Calculated properties

Calculations on gadolinium scandium oxide (GdScO2) in R-3m (at 4 GPa) with optB86b-vdW+U yield a volume of 16.8 Å³ per atom.